When O vacancy decorated with 2 H atoms near the amorphous HfO₂/amorphous In₂O₃ interface (depth in a-In₂O₃ = 2.4 Å, relative to interface 1) is calculated with HSE (remark: one site in one model; shallow levels aren't counted; the passivant doesn't stay bonded at the defect; a nearby site is lower; a lower state of another sort isn't counted), the stable charge state across the a-In₂O₃ band gap is 4 e.